Calculated properties

Si-H bond oxidation of an edge Si(OH)-H on an H-terminated ten-silicon cage cluster representing Si(100), by aqueous H2O2 with NH3 (3 additional explicit water molecules, 1 M preassociated etchant, stepwise oxidation) was studied in ωB97M-V/SMD//B3LYP-D4 (remark: this method missed its lab check), where its electronic energy of the reactant complex relative to the separated reactants equals -55.2 kJ/mol, its electronic energy of the first transition state relative to the separated reactants (Si-O forms and H transfer) equals -20.0 kJ/mol, its electronic energy of the intermediate relative to the separated reactants (adduct) equals -44.7 kJ/mol and its electronic energy of the product complex relative to the separated reactants equals -490.6 kJ/mol.